{"compound": "Al(111) (clean surface)", "system": "surface Al atom (bonded to 9 Al, and to F of the adsorbate; 0.2 Å above the adsorbate-free surface's top heavy atom) beside reacted ClF3 (split into Cl (on Al) and 3 × F (on Al)), surface concentration Γ = 0.91 nm⁻²", "method": "r2SCAN ΔSCF on r2SCAN+rVV10 geometries", "remark": "its lab check passed, but had no case like this; other products may be lower", "binding energy of the Al 2p3/2 photoemission line (zero at the Fermi level, calibrated using one measured line) [eV]": 73.24, "XPS chemical shift of Al 2p3/2 from the substrate component [eV]": 0.59, "initial-state component of the Al 2p3/2 binding energy shift with respect to the substrate line [eV]": 0.48, "Al 2p3/2 final-state shift vs. the substrate line [eV]": 0.11}
{"compound": "pristine (1-102) facet of α-phase Al2O3", "system": "surface Al atom (bonded to 5 O, and to O of the adsorbate; 0.2 Å below the adsorbate-free surface's top heavy atom; Al-O 1.80 to 2.09 Å, Al-adsorbate O 1.85 Å) beside reacted acetylacetone (enol) (split into C5H7O2 (on Al) and H (on O)), surface concentration Γ = 0.82 nm⁻²", "method": "HSE06 ΔSCF on r2SCAN+rVV10 geometries", "remark": "its calibration, in a metal, may not carry over; other products may be lower", "binding energy Eb of the aluminum 2p3/2 level with respect to the vacuum level of the surface without adsorbates (calibrated to one measured line) [eV]": 78.99}
{"compound": "bare AlN(10-10)", "system": "surface Al atom (bonded to 3 N, and to N of the adsorbate; level with the adsorbate-free surface's top heavy atom; one of 2 alike) beside reacted HfCp(NMe2)3 (split into C9H17HfN2 (on Al and N) and C2H6N (on Al)), coverage 0.59 per nm²", "method": "r2SCAN ΔSCF on r2SCAN+rVV10 geometries", "remark": "its lab check passed, but had no case like this; its calibration, in a metal, may not carry over; other products may be lower", "binding energy Eb of the aluminum 2p3/2 level with respect to the vacuum level of the surface without adsorbates (calibrated to one measured line) [eV]": 78.16}